Ga-site-doped GaAs (F-43m) with 6.9×10²⁰ Be atoms per cm³ (3.12% of that sublattice), periodic neutral impurities, r2SCAN lattice of the undoped host, spin-orbit coupling neglected / HSE06 on r2SCAN geometries (remark: not checked against measurements) / Fermi level below the valence band edge (undoped host with as many holes in rigid bands) 0.228 eV / density of states at the Fermi level (undoped host with as many holes in rigid bands) 4.7e+21 per eV per cm³
3C-SiC (F-43m) with Ga on 0.926% of the Si sites (4.5×10²⁰ cm⁻³), periodic array of neutral dopants, at the undoped r2SCAN lattice, no spin-orbit coupling / r²SCAN (remark: not checked against measurements) / Fermi level below the valence band edge (undoped host with as many holes in rigid bands) 0.066 eV / density of states at the Fermi level (undoped host with as many holes in rigid bands) 9.5e+21 per eV per cm³